Simulation summary

We ran DFT-LDA on TiZnIn2 (P4/mmm) and found that its density of states within about 0.2 eV of the Fermi level is 0.358 states/eV per atom and its mean Fermi velocity is 5.551 10⁵ m/s.
We ran LDA (VWN) on YZrAs₂ (R3̄m) (on the lattice of YZrP2) and found that its density of states within about 0.2 eV of the Fermi level is 0.405 states/eV per atom and its mean Fermi velocity is 6.023 10⁵ m/s.
When Ga₃NAs₂ (P3m1) (at 3 GPa) is calculated with GGA-PBEsol, the density of states within about 0.2 eV of the Fermi level is 0.093 states/eV per atom, the Drude plasma energy (mean over directions) is 1.694 eV, the Drude plasma energy (in the basal plane) is 1.880 eV, the Drude plasma energy (along c) is 1.244 eV, the resistivity times mean free path, ρλ (mean over directions) is 82.04 10⁻¹⁶ Ω m² and the resistivity times mean free path, ρλ (in the basal plane) is 68.12 10⁻¹⁶ Ω m².
We ran GGA-PBEsol on ZrAuAl2 (P4/mmm) and found that its density of states within about 0.2 eV of the Fermi level is 0.397 states/eV per atom, its mean Fermi velocity is 6.104 10⁵ m/s, its shear modulus (Hill average) is 68.62 GPa, its Young's modulus (Hill average) is 174.9 GPa, its elastic constant C11 is 209.5 GPa and its elastic constant C12 is 103.2 GPa.
When Au₂In₂BiSb (P4̄m2) (+3% biaxial strain in the (001) plane, other dimensions held) is calculated with GGA-PBEsol, the density of states within about 0.2 eV of the Fermi level is 0.384 states/eV per atom, the energy relative to the unstrained cell is 22.24 meV/atom and the mean in-plane stress, positive in tension is 4.332 GPa.
When CuAsS (P3̄m1) (-0.8% biaxial strain in the (10-10) plane) is calculated with r2SCAN+SOC, the density of states within about 0.2 eV of the Fermi level is 0.262 states/eV per atom, the energy relative to the unstrained cell is 0.743 meV/atom and the mean in-plane stress, positive in tension is -0.889 GPa.
When La₂NiC₂ (I4/mmm) is calculated with TM, the density of states within about 0.2 eV of the Fermi level is 1.018 states/eV per atom.
When RhIr₂Mg₃ (P4/mmm) is calculated with HSE, the density of states within about 0.2 eV of the Fermi level is 0.362 states/eV per atom, the shear modulus (Hill average) is 82.21 GPa, the Young's modulus (Hill average) is 208.0 GPa, the elastic constant C11 is 233.0 GPa, the elastic constant C12 is 104.7 GPa and the elastic constant C13 is 105.6 GPa.
We ran HSE12s on WZrSi₂ (P2₁/m) and found that its density of states within about 0.2 eV of the Fermi level is 0.226 states/eV per atom.
We ran optPBE-vdW on Ba₄CuZn (P4/mmm) (on the lattice of Ba4AgZn) and found that its density of states within about 0.2 eV of the Fermi level is 1.193 states/eV per atom.
We ran WC on Nb5Cr (Cmmm) (at 20 GPa) and found that its density of states within about 0.2 eV of the Fermi level is 1.144 states/eV per atom.
When T′-phase lanthanum cuprate (+3% biaxial strain in the (110) plane) is calculated with DFT-LDA, the density of states within about 0.2 eV of the Fermi level is 0.147 states/eV per atom, the energy relative to the unstrained cell is 22.23 meV/atom and the mean in-plane stress, positive in tension is 8.244 GPa.